Computed values

Formula & Symmetry & Method & Remark & Enthalpy of formation [eV atom⁻¹] \\
\hline
As1 Bi1 Ca2 Cd1 & Cmc2$_{1}$ & HSE & - & -0.9 \\
Al6 Co5 Ni1 & P2/m & GGA-PBEsol & - & -0.6 \\
Ga4 In1 Te7 & Pmn2$_{1}$ & r2SCAN+rVV10 & - & -0.3 \\
Cu1 Rh2 Sc4 Zn1 & R$\bar{3}$m & HSE & doubtful: it includes the strain energy of another functional's geometry & -0.8 \\